First-principles data

Task: estimate the r²SCAN ΔSCF on r²SCAN+rVV10 geometries result for a surface Pt atom (bonded to 9 Pt, and to Ge of the adsorbate; 0.1 Å above the adsorbate-free surface's top heavy atom) beside the adsorbed product of the step GeH4 → GeH3* + H* on bare Pt(111) (coverage 0.94 per nm²) (remark: its lab check passed, but had no case like this; the program warned about the relaxation's electronic state; the product may have lower forms).
Answer: EB(Pt 4f7/2) (EF = 0, calibrated to one experimental line) 71.40 eV, Pt 4f7/2 core-level shift with respect to the substrate line 0.34 eV, initial-state Pt 4f7/2 chemical shift referenced to the substrate signal -0.11 eV and final-state term of ΔEB(Pt 4f7/2) relative to the substrate peak 0.45 eV